First-principles data

| formula | symmetry | theory | hole mass (harmonic mean over directions) [m_e] | shear modulus (Hill average) [GPa] | Young's modulus (Hill average) [GPa] | Poisson's ratio (Hill average) | Vickers hardness (empirical estimate) [GPa] |
|---|---|---|---|---|---|---|---|
| Al5P2As2Sb | C2 | DFT (PBEsol) | 0.335 | 39.10 | 99.54 | 0.273 | 5.904 |